Computed values

DFT (r2SCAN) gives Sc3NiPd2 [#123] an abs(C_Q) for Pd of 10.5 MHz and a Pd NQR frequency ν_NQR (highest line) of 3.15 MHz.